Rh7Co (space group Fm-3m, No. 225), neutral Co-on-Rh antisite (next to 2 Co and 10 Rh), 32-atom supercell
functional: r²SCAN
remark: not the ground state
average outward relaxation of the first-neighbor shell around the defect: -0.018 Å
max. displacement of host atoms: 0.042 Å

Pd2CuAl (space group I4/mmm)
functional: PET-MAD-S 1.6 (machine-learned potential)
minimum optical phonon frequency ω_min at the Γ point (imaginary modes negative): 121.0 cm⁻¹

Hf2TiGeO8 (space group P2), neutral Ge-on-Hf antisite (site 2 of 2), 36-atom cell
functional: HSE06
theoretical largest Eg near the Fermi energy: 4.679 eV
theoretical highest occupied to lowest unoccupied eigenvalue gap: 4.679 eV

Sc2Pt4AlSi3 (space group P-4m2), Sb substituting for Si (8-fold site), 1 in 12
functional: r²SCAN
substitution energy: 1.05 eV